Relaxed structures from a DFT study of these cases:
- an O vacancy with added F near the interface of Al2O3 on In0.5Ga0.5As(110)
- an O vacancy near the interface of Al2O3 on In0.5Ga0.5As(110)

They can include metastable forms and reference structures, such as a clean host or a free molecule. Learned potentials proposed many of the starting structures, and made any amorphous part.

A periodic cell (Al60As54FGa30H4In24O89, net moment 1 μB), relaxed in r2SCAN:
262
Lattice="11.849 0 0 0 12.4576 0 0.4713 -0.3127 30.4117" pbc="T T T"
As 7.347 8.269 0.15
As 1.612 4.109 0.151
As 1.59 8.218 0.186
As 1.602 12.413 0.315
As 7.812 4.169 0.439
Ga 3.05 6.173 0.485
Ga 9.062 1.922 0.631
Ga 8.892 6.475 0.653
Ga 8.915 10.05 0.7
Ga 2.706 10.277 0.819
As 7.711 12.298 0.784
Ga 2.712 2.072 0.868
H 8.507 12.312 2.073
In 0.178 4.114 2.355
In 0.236 8.21 2.432
In 6.028 8.193 2.432
In 6.078 4.152 2.473
In 0.123 12.337 2.487
As 10.447 2.014 2.635
As 4.418 2.1 2.614
As 4.395 6.15 2.573
As 10.403 6.191 2.565
As 4.371 10.233 2.612
As 10.399 10.226 2.637
In 5.804 12.38 2.666
Ga 8.944 1.983 4.639
As 1.643 4.087 4.572
As 7.607 4.071 4.608
Ga 3.075 6.124 4.647
Ga 8.979 6.152 4.625
As 1.692 8.189 4.615
As 7.574 8.204 4.574
Ga 8.933 10.277 4.642
As 1.68 12.363 4.615
Ga 3.011 2.021 4.68
Ga 3.022 10.274 4.694
As 7.545 12.365 4.655
As 4.371 1.982 6.749
As 10.297 1.964 6.713
In 5.993 4.045 6.69
In 11.893 4.047 6.654
As 4.389 6.111 6.726
As 10.299 6.122 6.714
In 5.987 8.186 6.675
In 11.893 8.198 6.652
As 4.393 10.269 6.742
As 10.297 10.28 6.696
In 11.903 12.354 6.671
In 5.971 12.362 6.756
As 1.616 8.184 8.75
Ga 2.973 1.971 8.807
Ga 8.928 1.956 8.789
As 1.604 4.039 8.772
As 7.564 4.026 8.791
Ga 2.984 6.109 8.761
Ga 8.925 6.105 8.786
As 7.568 8.182 8.77
Ga 2.993 10.253 8.788
Ga 8.921 10.267 8.753
As 1.631 12.336 8.766
As 7.558 12.343 8.829
As 4.362 6.094 10.806
In 11.852 8.17 10.82
As 4.371 10.235 10.841
As 10.253 10.253 10.819
In 11.862 12.327 10.826
As 4.33 1.946 10.886
As 10.253 1.943 10.882
In 5.94 4.006 10.857
In 11.859 4.012 10.867
As 10.249 6.084 10.884
In 5.965 8.161 10.851
In 5.929 12.34 10.895
Ga 2.994 6.088 12.847
Ga 8.822 10.278 12.839
Ga 8.85 1.929 12.948
As 1.653 4.012 12.925
Ga 8.821 6.052 12.931
As 1.615 8.158 12.879
Ga 3.034 10.199 12.916
As 1.681 12.28 12.864
As 7.447 -0.114 13.02
Ga 2.993 1.93 12.984
As 7.441 3.986 13.007
As 7.496 8.152 12.978
In 11.718 8.173 14.834
In 11.778 12.264 14.765
As 10.379 1.961 14.917
As 10.254 6.028 14.939
As 10.149 10.24 14.873
In 11.941 4.028 15.011
As 4.235 6.066 14.968
As 4.359 10.229 15.021
In 5.817 3.962 15.12
In 5.899 8.105 15.091
As 4.275 1.838 15.161
In 6.116 -0.157 15.349
Ga 8.231 10.344 16.456
Ga 2.5 6.308 16.707
Ga 2.687 9.841 16.77
As 7.796 3.837 16.916
Ga 8.936 5.994 17.021
As 1.514 12.131 16.963
Ga 2.689 1.994 17.064
As 0.99 8.134 17.117
Ga 9.388 1.86 17.167
As 7.495 7.981 17.202
As 1.355 4.139 17.34
As 7.714 0.084 17.471
H 3.498 9.487 18.176
H 7.15 3.813 18.282
O 3.537 6.663 18.269
F 10.669 9.97 18.394
O 10.62 2.666 18.453
Al 11.565 11.492 18.568
O 9.915 5.494 18.817
O 3.447 1.486 18.861
Al 11.176 4.274 18.998
O 10.557 0.265 19.099
O 5.037 4.137 19.112
Al 2.258 0.146 19.356
Al 3.868 5.388 19.418
Al 3.935 8.016 19.38
Al 7.174 8.559 19.614
O 5.324 9.137 19.574
O 8.203 9.992 19.567
O 0.964 11.182 19.754
Al 11.159 1.677 19.94
O 8.916 7.77 19.873
Al 9.876 9.247 19.858
Al 4.087 2.747 19.961
O 6.389 11.614 20.096
O 1.165 1.363 20.237
O 2.86 4.146 20.212
Al 9.064 6.118 20.249
O 3.357 11.324 20.242
O 2.408 8.426 20.349
O 5.994 2.359 20.415
Al 6.307 4.09 20.369
O 4.633 6.661 20.401
Al 5.005 10.661 20.412
O 7.409 5.471 20.508
O 0.84 5.802 20.482
Al 2.036 10.141 20.603
O 10.976 3.603 20.685
O 11.418 8.608 20.717
Al 6.424 0.731 20.766
Al 8.283 11.243 20.78
Al 0.917 7.468 20.941
O 10.047 10.685 20.963
O 8.152 0.596 21.103
O 6.823 8.032 21.386
Al 1.751 4.684 21.488
Al 5.985 6.432 21.543
O 3.602 2.158 21.628
O 10.739 1.219 21.701
Al 1.899 1.835 21.769
O 5.483 4.603 21.864
O 9.918 5.987 21.854
Al 11.271 10.008 22.029
O 5.341 0.454 22.086
Al 10.309 4.25 22.205
O 1.299 10.032 22.199
O 5.044 10.225 22.166
Al 9.088 1.466 22.252
O 7.788 10.55 22.41
O 1.205 3.256 22.495
O 8.829 3.206 22.609
Al 6.537 9.294 22.578
O 2.711 5.487 22.736
O 0.668 7.161 22.764
O 1.485 0.553 22.947
Al 4.88 2.018 22.964
Al 10.723 7.202 23.012
Al 11.542 0.459 23.074
O 5.249 6.689 23.123
O 10.521 8.921 23.243
Al 4.417 5.096 23.329
Al 4.839 11.667 23.279
O 11.147 11.29 23.378
O 9.004 0.487 23.727
O 11.216 4.437 23.704
Al 2.036 9.707 23.766
O 6.53 2.042 23.87
Al 2.046 6.668 23.932
O 2.973 8.234 23.878
O 4.343 3.463 24.01
Al 8.025 11.428 23.957
O 4.154 0.797 24.141
Al 7.681 3.379 24.101
O 6.225 8.778 24.213
O 3.258 10.967 24.165
O 6.331 11.763 24.241
Al 0.541 3.044 24.287
O 11.247 1.618 24.364
Al 4.615 7.7 24.416
Al 2.417 0.591 24.479
O 10.189 6.734 24.625
Al 10.79 10.077 24.644
O 6.954 4.807 24.651
O 2.127 2.277 24.943
O 3.716 6.067 24.919
O 0.773 9.715 24.965
O 8.928 10.331 24.986
Al 6.131 0.793 25.249
Al 9.582 1.341 25.235
O 8.897 2.988 25.348
Al 11.306 5.374 25.262
O 0.991 6.426 25.408
Al 3.757 2.834 25.548
O 12.154 3.877 25.856
Al 6.626 8.552 25.931
O 7.801 0.565 25.977
Al 3.368 11.066 26.008
O 2.116 -0.141 26.054
O 7.592 7.049 26.081
O 4.896 8.214 26.15
Al 9.345 7.064 26.162
O 5.077 1.843 26.325
Al 6.91 5.358 26.292
O 10.833 10.341 26.419
O 4.971 11.45 26.355
O 3.059 4.026 26.724
Al 3.859 5.649 26.654
O 10.277 5.686 26.772
Al 0.717 9.973 26.808
Al 9.041 10.136 26.81
O 10.165 1.481 26.885
O 2.58 9.748 26.872
O 7.203 9.856 26.964
O 5.446 5.469 27.115
Al 9.056 3.098 27.16
Al 1.388 3.706 27.248
Al 1.254 6.852 27.154
O 9.508 8.398 27.299
O 2.971 6.999 27.445
O 7.802 4.356 27.476
Al 3.812 8.602 27.538
O 12.209 8.301 27.608
Al 7.972 0.391 27.74
Al 5.81 10.759 27.731
Al 1.814 0.368 27.82
O 1.002 2.018 27.824
O 0.814 5.304 27.961
O 0.555 11.504 27.974
O 9.13 11.521 27.985
Al 5.012 1.249 28.078
O 6.337 -0.079 28.307
O 3.442 0.601 28.279
Al 11.147 1.903 28.266
O 8.104 2.042 28.281
O 10.461 3.55 28.342
Al 10.928 5.246 28.364
O 4.809 9.593 28.538
Al 10.72 8.279 28.637
Al 6.995 3.372 28.833
Al 10.777 11.518 28.792
O 5.475 2.625 28.997
O 10.551 6.631 29.371
O 10.734 0.748 29.516
O 10.612 9.845 29.498
H 4.59 5.867 29.749

A periodic cell (Al60As54FGa30H4In24O89, charge -1), relaxed in r2SCAN:
262
Lattice="11.849 0 0 0 12.4576 0 0.4713 -0.3127 30.4117" pbc="T T T"
As 7.353 8.268 0.149
As 1.615 4.107 0.15
As 1.593 8.218 0.184
As 1.605 12.41 0.313
As 7.813 4.17 0.439
Ga 3.054 6.172 0.485
Ga 9.065 1.922 0.627
Ga 8.898 6.471 0.651
Ga 8.921 10.05 0.696
Ga 2.713 10.275 0.816
As 7.714 12.298 0.781
Ga 2.715 2.07 0.865
H 8.509 12.313 2.07
In 0.183 4.114 2.358
In 0.239 8.211 2.433
In 6.034 8.194 2.435
In 6.078 4.154 2.477
In 0.126 12.339 2.488
As 10.449 2.016 2.631
As 4.419 2.101 2.611
As 4.396 6.153 2.572
As 10.406 6.192 2.564
As 4.374 10.234 2.61
As 10.401 10.227 2.634
In 5.808 12.381 2.67
Ga 8.947 1.987 4.641
As 1.643 4.091 4.575
As 7.606 4.074 4.609
Ga 8.981 6.155 4.628
As 1.69 8.193 4.617
As 7.575 8.207 4.577
Ga 8.936 10.28 4.644
As 1.679 12.366 4.615
Ga 3.011 2.024 4.682
Ga 3.075 6.129 4.65
Ga 3.024 10.277 4.697
As 7.546 12.369 4.658
As 4.367 1.986 6.748
As 10.294 1.969 6.713
In 5.988 4.05 6.695
In 11.892 4.053 6.663
As 4.388 6.12 6.725
As 10.295 6.128 6.715
In 5.988 8.194 6.685
In 11.892 8.204 6.661
As 4.391 10.275 6.742
As 10.294 10.286 6.696
In 11.902 12.36 6.678
In 5.971 12.367 6.765
Ga 2.971 1.977 8.816
Ga 8.921 1.963 8.798
As 1.605 4.049 8.774
As 7.552 4.031 8.792
Ga 2.984 6.12 8.767
Ga 8.914 6.109 8.792
As 1.612 8.192 8.755
As 7.561 8.191 8.78
Ga 2.994 10.261 8.8
Ga 8.916 10.276 8.761
As 1.628 12.344 8.768
As 7.549 12.35 8.839
In 11.852 -0.112 10.829
As 4.355 6.106 10.81
In 11.829 8.171 10.82
As 10.25 10.267 10.816
In 5.922 -0.112 10.922
As 4.323 1.954 10.89
As 10.248 1.962 10.881
In 5.932 4.015 10.871
In 11.859 4.025 10.876
As 10.23 6.086 10.884
In 5.957 8.177 10.875
As 4.353 10.244 10.857
As 1.653 4.017 12.93
Ga 2.984 6.099 12.858
Ga 8.802 6.062 12.944
As 1.573 8.149 12.878
Ga 2.981 10.189 12.929
Ga 8.832 10.297 12.855
As 1.663 12.295 12.86
As 7.45 -0.096 13.031
Ga 2.991 1.931 13.003
Ga 8.844 1.944 12.962
As 7.426 3.996 13.02
As 7.494 8.174 12.991
In 11.674 8.201 14.842
In 11.749 12.264 14.759
As 10.366 1.972 14.933
As 10.238 6.036 14.943
As 10.108 10.263 14.911
In 11.926 4.037 15.007
As 4.25 6.109 14.958
As 4.296 10.245 15.015
In 5.788 3.972 15.134
In 5.919 8.181 15.132
As 4.294 1.808 15.161
In 6.183 12.25 15.41
Ga 8.029 10.389 16.359
Ga 2.497 6.31 16.678
Ga 2.636 9.817 16.754
As 7.787 3.835 16.906
Ga 2.689 1.991 17.04
Ga 8.909 5.98 17.03
As 1.496 12.132 16.96
As 0.953 8.103 17.126
Ga 9.398 1.893 17.212
As 7.512 7.955 17.227
As 1.367 4.144 17.326
As 7.764 0.167 17.551
H 3.466 9.46 18.168
H 7.157 3.819 18.282
O 3.52 6.66 18.258
F 10.67 9.972 18.401
O 10.678 2.683 18.465
Al 11.554 11.499 18.563
O 9.924 5.478 18.838
O 3.445 1.481 18.852
Al 11.216 4.294 19.016
O 10.571 0.272 19.133
O 5.023 4.137 19.097
Al 2.255 0.142 19.341
Al 3.852 5.386 19.402
Al 3.926 8.016 19.358
Al 7.172 8.545 19.602
O 5.314 9.131 19.573
O 8.195 9.98 19.574
O 0.961 11.177 19.745
Al 9.868 9.247 19.85
Al 11.182 1.688 19.946
Al 4.083 2.743 19.947
O 8.923 7.766 19.896
O 6.389 11.594 20.106
O 1.179 1.358 20.245
O 2.853 4.141 20.21
Al 9.062 6.112 20.248
O 3.355 11.32 20.241
Al 6.301 4.093 20.344
O 2.402 8.419 20.346
O 5.987 2.366 20.411
O 4.618 6.656 20.39
Al 5 10.65 20.41
O 7.405 5.469 20.514
O 0.829 5.793 20.476
Al 2.031 10.137 20.589
Al 6.435 0.733 20.72
O 11.014 3.605 20.703
O 11.415 8.605 20.721
Al 8.275 11.239 20.77
Al 0.912 7.463 20.927
O 10.041 10.681 20.967
O 8.152 0.588 21.111
O 6.812 8.027 21.382
Al 1.743 4.675 21.483
Al 5.977 6.43 21.527
O 3.612 2.155 21.621
O 10.751 1.226 21.711
Al 1.914 1.826 21.771
O 5.472 4.6 21.849
O 9.918 5.981 21.86
Al 11.27 10.005 22.021
O 5.373 0.464 22.075
Al 9.095 1.461 22.246
Al 10.321 4.249 22.205
O 1.299 10.035 22.192
O 5.044 10.228 22.172
O 7.788 10.544 22.412
O 1.224 3.246 22.507
O 8.845 3.204 22.607
Al 6.536 9.29 22.57
O 2.704 5.485 22.729
O 0.668 7.159 22.757
O 1.495 0.546 22.95
Al 4.899 2.025 22.94
Al 10.723 7.202 23.003
Al 11.553 0.457 23.073
O 5.247 6.683 23.114
O 10.526 8.921 23.247
Al 4.41 5.093 23.308
Al 4.859 11.682 23.267
O 11.151 11.289 23.377
O 9.011 0.487 23.729
O 11.227 4.43 23.704
Al 2.041 9.712 23.753
O 6.548 2.059 23.864
Al 2.045 6.671 23.922
O 2.976 8.238 23.876
Al 8.033 11.425 23.946
O 4.354 3.465 24.002
O 4.169 0.805 24.124
Al 7.707 3.388 24.092
O 6.227 8.773 24.208
O 3.258 10.978 24.159
O 6.342 11.775 24.25
Al 0.555 3.037 24.285
O 11.261 1.61 24.37
Al 4.618 7.695 24.408
Al 2.436 0.577 24.473
O 6.984 4.814 24.648
O 10.198 6.731 24.621
Al 10.797 10.077 24.64
O 2.139 2.264 24.947
O 3.715 6.066 24.911
O 0.783 9.719 24.962
O 8.934 10.336 24.987
Al 6.165 0.824 25.227
Al 9.597 1.341 25.232
O 8.915 2.99 25.347
Al 11.315 5.37 25.255
O 0.997 6.425 25.404
Al 3.767 2.826 25.534
O 12.167 3.873 25.853
Al 6.63 8.548 25.925
O 7.814 0.582 25.98
Al 3.368 11.047 25.999
O 2.129 -0.147 26.055
O 7.601 7.048 26.083
O 4.902 8.202 26.147
Al 9.354 7.059 26.156
O 5.089 1.833 26.315
Al 6.922 5.355 26.288
O 10.84 10.333 26.419
O 4.966 11.408 26.363
Al 3.868 5.643 26.641
O 3.072 4.019 26.717
O 10.286 5.681 26.768
Al 0.724 9.965 26.804
Al 9.046 10.13 26.807
O 10.176 1.48 26.884
O 2.583 9.734 26.874
O 7.21 9.845 26.966
O 5.454 5.46 27.105
Al 1.263 6.846 27.149
Al 9.067 3.092 27.159
Al 1.401 3.7 27.241
O 9.516 8.391 27.297
O 2.98 6.989 27.443
O 7.811 4.349 27.475
Al 3.821 8.592 27.536
O 12.216 8.293 27.604
Al 7.978 0.388 27.739
Al 5.814 10.742 27.735
Al 1.825 0.363 27.814
O 1.013 2.014 27.823
O 0.825 5.298 27.957
O 0.565 11.498 27.969
O 9.137 11.517 27.98
Al 5.022 1.239 28.067
O 6.344 -0.09 28.3
O 3.45 0.604 28.281
Al 11.158 1.9 28.265
O 8.117 2.036 28.286
O 10.47 3.547 28.343
Al 10.939 5.242 28.36
O 4.82 9.57 28.547
Al 10.727 8.274 28.633
Al 7.005 3.366 28.831
Al 10.785 11.514 28.784
O 5.486 2.615 28.987
O 10.56 6.626 29.368
O 10.744 0.741 29.511
O 10.618 9.841 29.492
H 4.593 5.866 29.748

A periodic cell (Al60As54FGa30H4In24O89, charge +1), relaxed in r2SCAN:
262
Lattice="11.849 0 0 0 12.4576 0 0.4713 -0.3127 30.4117" pbc="T T T"
As 1.667 4.155 0.112
As 1.633 8.267 0.156
As 7.348 8.264 0.173
As 1.653 0.028 0.285
As 7.8 4.145 0.413
Ga 3.101 6.228 0.456
Ga 9.048 1.903 0.653
Ga 8.877 6.451 0.669
Ga 8.923 10.022 0.738
Ga 2.791 2.142 0.847
Ga 2.747 10.332 0.773
As 7.713 12.281 0.793
H 8.528 12.298 2.071
In 0.228 4.157 2.324
In 0.276 8.247 2.411
In 6.114 4.199 2.486
As 10.44 6.224 2.546
In 6.051 8.242 2.459
In 0.171 12.391 2.465
As 10.489 2.06 2.608
As 4.463 2.15 2.619
As 4.431 6.196 2.555
As 4.4 10.291 2.582
As 10.453 10.271 2.628
In 5.842 12.427 2.691
As 1.694 4.155 4.549
As 1.731 -0.022 4.598
Ga 9.007 2.058 4.627
As 7.671 4.146 4.599
Ga 3.124 6.192 4.633
Ga 9.044 6.224 4.623
As 1.741 8.255 4.595
As 7.643 8.28 4.566
Ga 9.003 10.353 4.646
As 7.612 -0.018 4.654
Ga 3.062 2.092 4.68
Ga 3.068 10.344 4.666
In 0.12 4.143 6.646
In 0.132 -0.005 6.675
As 4.45 2.076 6.736
As 10.375 2.062 6.69
In 6.069 4.142 6.688
As 4.465 6.208 6.699
As 10.376 6.217 6.707
In 0.119 8.292 6.653
In 6.065 8.282 6.667
As 4.47 10.364 6.694
As 10.378 10.378 6.694
In 6.049 -0.001 6.757
As 1.707 4.156 8.749
Ga 3.075 6.231 8.738
As 1.712 8.308 8.741
Ga 3.086 10.378 8.737
As 1.724 0.001 8.765
As 7.656 0.007 8.819
Ga 3.075 2.088 8.802
Ga 9.022 2.077 8.766
As 7.657 4.146 8.782
Ga 9.019 6.226 8.786
As 7.666 8.303 8.753
Ga 9.017 10.389 8.758
As 10.383 2.088 10.837
As 4.463 6.234 10.78
In 6.064 8.3 10.823
In 11.98 8.321 10.836
As 4.484 10.386 10.769
As 10.372 10.396 10.823
In 6.045 0.027 10.89
In 11.987 0.011 10.853
As 4.44 2.086 10.889
In 6.052 4.156 10.858
In 11.991 4.152 10.855
As 10.391 6.23 10.869
Ga 3.111 6.253 12.822
Ga 3.162 10.398 12.829
Ga 8.934 10.427 12.828
As 1.75 -0.021 12.937
Ga 8.994 2.106 12.885
As 1.781 4.165 12.919
Ga 9.019 6.247 12.936
As 1.758 8.337 12.894
As 7.638 8.303 12.928
As 7.609 0.062 12.992
Ga 3.112 2.066 12.99
As 7.623 4.185 12.974
As 4.599 10.474 14.832
In 11.856 -0.047 14.901
As 10.502 2.148 14.855
As 4.389 6.252 14.926
As 10.27 10.358 14.868
In 0.242 4.2 15.022
In 5.976 4.162 15.042
As 10.465 6.261 14.991
In 6.01 8.291 14.991
In 11.99 8.414 14.963
As 4.459 2.059 15.137
In 6.251 0.072 15.282
Ga 2.678 6.558 16.666
Ga 3.111 10.425 16.737
Ga 8.789 10.379 16.824
As 7.877 4.02 16.93
As 1.614 -0.044 16.956
Ga 2.835 2.058 17.019
Ga 9.055 6.168 16.994
Ga 9.469 2.047 17.057
As 7.548 8.148 17.161
As 1.465 8.601 17.162
As 1.583 4.361 17.287
As 7.833 0.128 17.442
H 4.114 10.6 17.953
O 10.885 3.061 18.2
H 7.172 4.026 18.267
O 3.634 6.664 18.316
F 10.318 9.768 18.265
O 9.988 5.668 18.849
O 3.417 1.448 18.926
Al 11.416 4.638 19.005
O 10.416 0.688 19.113
O 4.987 4.055 19.145
Al 2.102 0.163 19.3
Al 3.791 5.281 19.371
Al 11.276 2.097 19.615
Al 3.847 7.849 19.595
Al 7.047 8.465 19.623
O 5.149 9.026 19.575
O 8.076 9.911 19.631
Al 9.764 9.148 19.773
Al 4.019 2.686 20.017
O 8.763 7.712 19.966
O 0.699 11.333 20.001
O 6.233 11.541 20.092
O 1.082 1.459 20.218
O 2.772 4.086 20.225
O 3.146 11.248 20.218
Al 10.969 12.028 20.232
Al 8.989 6.054 20.264
Al 4.804 10.598 20.325
O 5.937 2.292 20.447
Al 6.244 4.01 20.404
O 0.682 5.688 20.389
O 2.27 8.368 20.358
O 7.343 5.388 20.53
O 4.476 6.487 20.543
Al 1.814 10.114 20.578
O 10.926 3.564 20.655
O 11.302 8.546 20.679
Al 6.299 0.665 20.779
Al 7.955 11.139 20.805
Al 0.787 7.382 20.919
O 10.022 10.685 20.899
O 8.034 0.453 21.133
O 6.648 7.939 21.386
Al 1.656 4.595 21.489
Al 5.901 6.309 21.614
O 10.734 0.762 21.692
O 3.517 2.138 21.696
Al 1.82 1.771 21.8
O 5.432 4.489 21.915
O 9.83 5.86 21.866
O 5.202 0.379 22.075
Al 11.185 9.82 22.074
O 4.918 10.158 22.105
Al 9.091 1.257 22.235
Al 10.239 4.129 22.215
O 1.182 9.881 22.218
O 7.699 10.403 22.42
O 1.085 3.182 22.507
O 8.84 2.997 22.585
Al 6.375 9.203 22.578
O 2.608 5.403 22.723
O 0.549 7.013 22.714
O 1.441 0.452 22.965
Al 4.814 1.942 23.01
Al 10.609 7.04 23.046
Al 11.528 0.276 23.194
O 5.183 6.563 23.2
O 10.384 8.765 23.23
Al 4.309 4.994 23.346
Al 4.731 11.572 23.253
O 11.065 11.11 23.403
O 8.945 0.325 23.736
O 11.118 4.347 23.729
Al 1.956 9.611 23.787
O 6.456 1.915 23.879
Al 1.945 6.567 23.943
O 2.875 8.13 23.86
Al 7.933 11.293 23.989
Al 7.634 3.221 24.085
O 4.284 3.385 24.062
O 4.103 0.698 24.181
O 6.078 8.707 24.218
O 3.179 10.87 24.176
O 6.239 11.639 24.188
Al 0.456 2.956 24.318
O 11.163 1.516 24.357
Al 4.5 7.598 24.448
Al 2.366 0.522 24.511
O 7.006 4.708 24.591
O 10.092 6.629 24.662
Al 10.689 9.907 24.673
O 2.063 2.205 24.938
O 3.564 5.975 24.921
O 0.675 9.562 24.971
O 8.834 10.168 24.992
Al 5.987 0.612 25.285
Al 9.47 1.191 25.255
O 8.827 2.843 25.347
Al 11.207 5.269 25.302
O 0.878 6.34 25.408
Al 3.692 2.764 25.6
O 12.069 3.776 25.885
Al 6.527 8.459 25.932
O 7.714 0.401 25.968
Al 3.312 11.009 26.031
O 2.028 -0.228 26.061
O 7.496 6.96 26.073
Al 6.854 5.24 26.231
Al 9.243 6.963 26.196
O 4.802 8.104 26.176
O 5.022 1.773 26.347
O 4.938 11.426 26.314
O 10.748 10.251 26.423
Al 3.757 5.56 26.655
O 2.962 3.941 26.757
O 10.173 5.582 26.798
Al 0.64 9.887 26.818
Al 8.954 10.032 26.832
O 10.085 1.344 26.888
O 2.511 9.674 26.857
O 5.36 5.311 26.997
O 7.111 9.766 26.959
Al 8.984 3.005 27.153
Al 1.16 6.767 27.16
Al 1.301 3.621 27.299
O 9.424 8.303 27.319
O 2.88 6.909 27.449
O 7.729 4.264 27.454
O 12.131 8.22 27.612
Al 3.714 8.52 27.564
Al 7.913 0.296 27.745
Al 5.742 10.699 27.72
O 0.938 1.921 27.843
Al 1.75 0.267 27.879
O 0.715 5.227 27.966
O 0.488 11.4 27.982
O 9.055 11.416 28
Al 4.964 1.179 28.095
O 3.411 0.481 28.212
O 6.275 -0.157 28.314
Al 11.077 1.793 28.255
O 8.024 1.955 28.264
O 10.397 3.443 28.323
Al 10.835 5.151 28.389
O 4.714 9.557 28.512
Al 10.648 8.202 28.653
Al 6.937 3.297 28.839
Al 10.709 11.431 28.801
O 5.415 2.546 29.036
O 10.502 6.556 29.38
O 10.689 0.654 29.515
O 10.572 9.768 29.504
H 4.643 5.926 29.716
